Computed values

intermetallic Ni2Al (P-3m1), +1.5% uniaxial strain along [11-20] | r²SCAN | mean density of states in a window of roughly ±0.2 eV centred on EF 0.546 states/eV per atom | strain-induced change in total energy 0.195 meV atom⁻¹ | uniaxial stress (tension positive) 0.362 GPa
intermetallic ScTaV2Re2 (Imm2), +3.38% shear strain between [001] and [010] | optB88-vdW | mean density of states in a window of roughly ±0.2 eV centred on EF 0.490 states/eV per atom | strain-induced change in total energy 4.769 meV atom⁻¹ | tangential stress 2.795 GPa
tantalum niobium carbide Ta5NbC3 (Cm), -1% biaxial strain in the (100) plane | GGA-PBEsol | mean density of states in a window of roughly ±0.2 eV centred on EF 0.250 states/eV per atom | strain-induced change in total energy 4.435 meV atom⁻¹ | average of the two in-plane principal stresses (tension taken as positive) -5.316 GPa
barium titanium niobium oxide Ba2TiNbO6 (P4/mmm) | GGA-PBE | mean density of states in a window of roughly ±0.2 eV centred on EF 0.221 states/eV per atom
Cd2AsI (R-3m) | GGA-PBE | mean density of states in a window of roughly ±0.2 eV centred on EF 0.238 states/eV per atom | average electron speed at the Fermi level 5.698 10⁵ m/s
SnSSe, 2D sheet, on the lattice of WSSe | GGA-PBE | mean density of states in a window of roughly ±0.2 eV centred on EF 0.636 states/eV per atom
Co4Ni3Cu (Pmmm), at 2 GPa | AM05 | mean density of states in a window of roughly ±0.2 eV centred on EF 1.182 states/eV per atom | degree of spin polarisation around EF -71.79 % | maximum site-projected spin moment 1.600 Bohr magnetons
ordered VSSe0.5Te0.5 (P3m1) | PBE+D3(BJ) | mean density of states in a window of roughly ±0.2 eV centred on EF 0.536 states/eV per atom | degree of spin polarisation around EF -10.21 % | maximum site-projected spin moment 0.812 Bohr magnetons
NiAs-type TiAs (P63/mmc) | GGA-PBEsol | mean density of states in a window of roughly ±0.2 eV centred on EF 0.824 states/eV per atom | average electron speed at the Fermi level 2.715 10⁵ m/s | melting point 1971 K
bismuth telluride Bi2Te (P4/nmm), on the lattice of Sb2Te | PBE+D3(BJ) | mean density of states in a window of roughly ±0.2 eV centred on EF 0.593 states/eV per atom
Fe2AsI, 2D sheet, -0.5% uniaxial strain in its plane, at right angles to a shortest lattice vector | rVV10 | mean density of states in a window of roughly ±0.2 eV centred on EF 0.673 states/eV per atom | degree of spin polarisation around EF 4.87 % | maximum site-projected spin moment 2.423 Bohr magnetons
lead bismuth tantalum oxide Pb2BiTaO6 (P4/mmm) | GGA-PBEsol | mean density of states in a window of roughly ±0.2 eV centred on EF 0.177 states/eV per atom